DFT results

Zr2PdS4 (I41/amd) was studied in r2SCANh, where its theoretical maximum gap around the Fermi energy equals 0.254 eV and its theoretical E_LUMO − E_HOMO equals 0.254 eV.
Pb4GeTe5 (C2/m) was studied in TM, where its theoretical maximum gap around the Fermi energy equals 0.720 eV and its theoretical E_LUMO − E_HOMO equals 0.720 eV.